{"compound": "CrMn2SbS6", "space_group": "I2_12_12_1, #24", "method": "r2SCAN+rVV10", "volumetric mass density [g/cc]": 3.93, "decomposition energy (negative if stable) [meV per atom]": 95, "cohesion energy [eV/atom]": 3.92, "Fermi-level density of states [per eV per atom]": 0.08}